Simulation summary

| Crystal | Case | Theory | Remark | Adsorption energy E_ads (negative = exothermic) [eV] |
|---|---|---|---|---|
| hydroxylated α-Al2O3(0001) with 5.1 terminal OH and 5.1 bridging OH per nm², with HF adsorbed | molecular adsorption, coverage 0.73 nm⁻² | HSE06-D3//r2SCAN+rVV10 | not checked against measurements; at best metastable, as a reacted form is lower in r2SCAN+rVV10 | -0.83 |
| SiMe4 adsorbed on Si(100)-(2×1), with one Cl on each dimer atom | molecular adsorption, coverage 0.85 nm⁻² | ωB97M-V//r2SCAN+rVV10 | not checked against measurements | -0.33 |